low-cristobalite SiO2(101) (single-silanol coverage: 4.9 nm⁻²), band of the O-H stretch of hydrogen-bonded OH bonded to Si (the higher in wavenumber of 2 such; one mode per cell) at the reacting site after the step O-SiH3* + H2O → O-SiH2(OH)* + H2 (earlier: SiH3(NiPr2) binds at O-H and loses NiPr2 as HNiPr2), cell area 1.6 nm² by rev-vdW-DF2 (remark: not checked against measurements; the product may have lower forms) -> infrared intensity (per cell, field normal to the surface) 63 km/mol
otherwise H-covered Si(110), band of the umbrella of SiH3 bonded to Ge (2 modes per cell) at the reacting site after the step Si2H6(g) → SiH3* + SiH3* (at two bonded surface atoms (bare Ge and bare Ge)), 1.3 nm² cell by PBEsol (remark: not checked against measurements; the product may have lower forms; rough, from few k-points) -> infrared intensity (per cell, summed over both in-plane directions) 360 km/mol